{"formula": "MgYZn", "sg": "P31m", "case": "Al substituting for Mg, 1 in 9", "xc": "DFT (PBEsol)", "substitution energy [eV]": -0.6}
{"formula": "Pd4Ag5", "sg": "C2/m, #12", "case": "In_Pd center (next to 8 Ag and 4 Pd), 1 of 16 replaced", "xc": "hybrid DFT (HSE06)", "remark": "doubtful: it includes the strain energy of another functional's geometry", "substitution energy [eV]": -1.1}